According to optB88-vdW//rev-vdW-DF2, CH3OH(ads) → CH2OH(ads) + H(ads) on Ir(211) at a F precoverage of 12.8 nm⁻² (1.09 nm² surface supercell) (remark: not checked against measurements) has an energy change of the surface reaction, each species adsorbed on its own of 0.35 eV.

At the r2SCAN+rVV10 level, a shorted capacitor of polar (Pca21) ZrO2 (001) between Al(110) electrodes (8 cation planes thick, fcc Al strained to fit the film, abrupt single-domain model, polarization counted from cubic fluorite, polarized from bottom to top, with one O moved from the film's outermost layer into the electrode at the bottom interface, one per 80 Å², neutral cell, planes counted from the interface that the polarization points away from) (remark: not checked against measurements; the electrode is strained by up to 6.5%; an electrode reconstructed) shows a layer-resolved defect-induced band shift vs. EF (cation layer 1) of -0.03 eV, a layer-resolved defect-induced band shift vs. EF (cation layer 2) of -0.15 eV, a layer-resolved defect-induced band shift vs. EF (cation layer 3) of -0.13 eV, a layer-resolved defect-induced band shift vs. EF (cation layer 4) of -0.10 eV, a layer-resolved defect-induced band shift vs. EF (cation layer 5) of -0.08 eV and a layer-resolved defect-induced band shift vs. EF (cation layer 6) of -0.06 eV.

At the optB88-vdW//rev-vdW-DF2 level, atomic H adsorbed on Co/Si-terminated CoSi(100) precovered with 15.4 H per nm² (1.56 nm² cell) (remark: the same calculation in rev-vdW-DF2 missed its lab check on clean surfaces; the clean surface's cell may differ in width) shows a weakening of adsorption relative to the clean surface (positive if weaker) of 0.21 eV.

According to HSE, a Si atom (bonded to 3 O at 1.61 to 1.65 Å and 1 Si at 2.52 Å; 1.3 Å from the defect's centre; 5.6 Å into the amorphous SiO2 from the other interface) at an O vacancy (charge 0; 5.6 Å into the amorphous SiO2 from the interface) in a stack of SiO2/Si0.75Ge0.25(001) strained to Si (remark: one small model of the interface; the alloy is an ordered stand-in) has a ground-state IAO charge of Si of 1.40 e.

According to ωB97M-V//r2SCAN+rVV10, the reaction Al(PEt3)2* + 3 F* → Al vacancy + AlF3(PEt3)2(g) at a top Al atom (originally bonded to 3 O and 3 F) on fluorinated α-Al2O3(0001), with 15.3 F per nm² (1.37 nm² cell) (remark: not checked against measurements; a state may be metastable) has a desorption energy of the etching product of 2.96 eV.

At the rev-vdW-DF2 level, solid Dy(C9H19O4Si2)3(py) (C9H19O4Si2 has SMILES C[Si](C)(C)OC(=O)C=C([O-])O[Si](C)(C)C) (molecular crystal, space group C2/c, 4 formula units per primitive cell) (remark: the crystal wasn't fully relaxed) shows a mean bond length ⟨d(Dy–O)⟩ of 2.288 Å, a mean bond length ⟨d(Dy–N)⟩ of 2.554 Å, a min. intermol. O-H dist. of 2.36 Å, a closest intermolecular C···C contact of 3.26 Å and a min. intermol. C-H dist. of 2.74 Å.

According to r2SCAN+rVV10, substitutional La_Hf defect at the (010) 180° domain wall of Pca2_1 HfO2 (with the tetragonal pattern reversed and the polar layers in register, which is locally Pbca, at +1% biaxial strain across the polar axis, charge -1, defect at (0, 0, 0) of the non-polar parent's cell, one defect per 53 Å² of wall) has a shortest bond distance around La at the energetically preferred domain-wall site of 2.25 Å, a La Bader charge at the energetically favored wall site of 2.14 e, a distance from La to its nearest bonded neighbour in the preferred domain of 2.24 Å and an AIM charge of La (Bader partitioning) in the domain of lowest energy of 2.14 e.

At the HSE06-D3(BJ)//r2SCAN+rVV10 level, the reaction FeCl3* → Fe vacancy + FeCl3(g) at a top Fe atom (originally bonded to 5 F) on FeF3(01-12) at its fivefold site (1.33 nm² cell) (remark: not checked against measurements; a state may be metastable) shows a desorption energy of the etching product of 2.32 eV.

According to RPBE//rev-vdW-DF2, the reaction PH3* → PH2* + H* on Cu(111) (remark: not checked against measurements) has an energy change of the surface reaction, each species adsorbed on its own of -0.03 eV.

At the TASK on r2SCAN geometries level, Si-doped cubic BN (F-43m) with 3.12% of the B sites substituted (2.7×10²¹ cm⁻³) (neutral dopants in a periodic supercell, undoped r2SCAN lattice parameters, without SOC) (remark: the same calculation in HSE06 missed its lab check) shows a height of the Fermi level above the valence band top of 6.001 eV, an optical effective mass of the conduction electrons of 0.424 mₑ and a Drude plasma frequency of 2.94 eV.

According to r²SCAN, a Si vacancy containing extra H near the interface of amorphous SiO2 on amorphous InGaZnO4 (depth in a-SiO2 = 1.8 Å, relative to interface 1) (remark: one site in one model; includes a wider rearrangement of the stack; not checked against measurements) has a defect passivation energy, H2 molecule reference, mid-gap Fermi level of amorphous InGaZnO4 (negative = energy released) of -2.86 eV.

According to DD-PBE0 on HSE06 geometries, the (Cu_Zn–Li_Zn) defect complex in wurtzite zinc(II) oxide in P63mc (charge -1, spin 1/2, about Cs symmetry, nucleus: Zn with 4 O at 1.95 to 1.98 Å, 3.25 Å from the atom with the most spin) has a ⁶⁷Zn quadrupolar coupling constant CQ of -1.58 MHz and a net unpaired spin inside the atomic Voronoi polyhedron of 0.002 electrons.

At the r²SCAN level, an O atom (bonded to 4 In; 3.66 Å from the defect) at interstitial H (charge +1; as a hydroxyl; nearest metals In at 2.6 Å, Ga at 2.7 Å, In at 2.7 Å, In at 2.8 Å and In at 2.8 Å) in In-Ga-Zn oxide (amorphous, 3:1:1 metal atomic ratio) (remark: not checked against measurements; a learned potential made the glass; without the cell's charged background, about 0.2 eV higher per unit of positive charge; with the core hole its sign may differ) shows an O 1s binding energy shift in the initial-state approximation, relative to the O mean in the pristine film of 0.40 eV and an O 1s binding energy shift in the initial-state approximation, relative to the same atom without the defect of 0.11 eV.

According to HSE, the (Mg_Si–F_i) defect complex in 4H-silicon carbide (4H polytype, quasi-cubic silicon site, 0 charge state, spin-1/2, approximately Cs symmetry) has a total spin population on the C atoms of 0.90 electrons, a total spin population on the F atoms of 0.02 electrons, a total spin population on the Mg atoms of 0.04 electrons and a total spin population on the Si atoms of 0.03 electrons.

According to PBEsol on r2SCAN geometries, the point defect Co_Ni in trinickel silicide (Ni3Si) in Pm-3m (Δμi ≤ 0 and vacancy E_f ≥ 0 as the only bounds on the rich limits, no limits from other compounds) (remark: not checked against measurements) has a Co impurity formation energy in the Ni-rich limit, referenced to bulk Co of 0.34 eV and a Co impurity formation energy in the Si-rich limit, referenced to bulk Co of -0.36 eV.

At the r2SCAN+rVV10 level, a bilayer of α-In2Se3-type In2S3 (fourfold side up) on α-In2Se3-type In2S3 (fourfold side down) sliding from AbBcA BaCcB to AbBcA CbAaC stacking (at -4% biaxial strain, sites lettered from the bottom, anions in capitals) (remark: not checked against measurements; a layer's own planes slip at some shifts, so it may keep its form only by symmetry) shows a shear-type domain boundary energy (Frenkel-Kontorova) of 0.692 eV/nm, an EDW (tensile wall, FK model) of 1.298 eV/nm and a tensile domain wall width (Frenkel-Kontorova model) of 7.66 nm.

According to one-shot HSE06 on r2SCAN+rVV10 orbitals and geometries, a free-standing (101) film of 6 cation layers cut from tetragonal (P42/nmc) HfO2 (indexed on a 3.6 × 3.6 × 5.2 Å cell, with 2 H2O taken up on each face, doped with 2 Gd for Hf and 1 O vacancy per 45 Å² cell, dopants in the second cation layer at the face with the lower vacuum level before doping) (remark: the same calculation in r2SCAN+rVV10 missed its lab check; the doped film is only metastable with the dopants in the middle) has a dopant segregation energy relative to the middle of the slab (negative = favorable) of 0.023 eV per Gd.

According to r2SCAN with a full core hole, the mean spectrum of 8 random O atoms in In-Ga-Zn oxide (amorphous, 1:4:1 metal atomic ratio) (defect-free quenched configuration #2, spectral broadening 1 eV, measured ZnO peak used as the energy calibration standard) (remark: not checked against measurements; a learned potential made the glass) has a X-ray absorption cross section at the single peak of the oxygen K edge of 1.11 Mb.

At the harmonic transition-state theory on RPBE//rev-vdW-DF2 level, the reaction HI* + O* → OH* + I* on Si-terminated ZrSi2(021) (axes c < a < b) shows a log10 k_fwd (s⁻¹ per site, unit coverages) at 200 °C of 10.2, a log10 k_fwd (s⁻¹ per site, unit coverages) at 300 °C of 10.6, a log10 k_fwd (s⁻¹ per site, unit coverages) at 400 °C of 10.8 and a log10 kb (s⁻¹ per site, unit coverages) at 300 °C of -0.1.

At the r²SCAN level, an O atom (bonded to 2 In and 2 Zn; 3.80 Å from the defect) at interstitial H (charge -1; as a hydroxyl; nearest metals Zn at 2.2 Å, Zn at 2.4 Å, Zn at 2.5 Å, In at 2.7 Å and In at 2.7 Å) in amorphous indium-zinc oxide (1:2 In:Zn) (remark: not checked against measurements; a learned potential made the glass; metals trap two of the electrons, and in HSE06 such forms are almost never as stable as charge +1; includes a lasting rearrangement of the glass; without the cell's charged background, about 0.2 eV higher per unit of positive charge; with the core hole its sign may differ) shows an O 1s binding energy shift in the initial-state approximation, relative to the O mean in the pristine film of -0.09 eV and an O 1s binding energy shift in the initial-state approximation, relative to the same atom without the defect of -0.03 eV.

According to r2SCAN+rVV10, the band of the Si-O stretch of OH bonded to Hf and Si (one mode per cell) at the reacting site before the step O-HfCl3* + H2O2 → O-HfCl2(OOH)* + HCl (earlier: HfCl4 binds at O-H and loses Cl as HCl) on low-cristobalite SiO2(101) (single-silanol coverage: 4.9 nm⁻²) (1.6 nm² supercell) has an average length of the bonds undergoing the stretching vibration of 1.675 Å and an interatomic force constant along the bond axis, from the Cartesian Hessian of 18.7 eV/Å².

At the PBE0-D3(BJ)//ωB97X-D3(BJ) level, the gas-phase ligand exchange TiH3F + AlH3 → TiH4 + AlH2F (remark: not checked against measurements) shows a ΔrH(298 K) of 62.4 kJ mol⁻¹.

According to r²SCAN, a Ga dangling bond with three N back-bonds and added SH near the Si3N4 interface on the polar faces of GaN (0.6 Å into the GaN from its (0001) gallium-face interface with Si3N4 (interface 1)) (remark: one site in one model; the passivant also bonds to other atoms; the defect moves or rebonds away from this site; its depth differs with its charge; this method missed its lab check) has a sulfur-hydrogen bond length, charge state 0 of 1.373 Å, a harmonic S-H stretch wavenumber, charge state 0 of 2241 cm-1, an anharmonic S–H stretching frequency, charge state 0 of 2015 cm-1, a harmonic S–deuterium stretch wavenumber, q = 0 of 1609 cm-1 and an anharmonic S-deuterium stretching vibrational frequency in the 0 charge state of 1495 cm-1.

According to ωB97M-V//ωB97X-D3(BJ), the gas-phase dissociative ionization e⁻ + PtF(acac) → Pt(acac) + F⁺ + 2 e⁻ (acac: acetylacetonato) (remark: not checked against measurements) has a thermochemical reaction threshold ΔE(0 K) of 21.84 eV.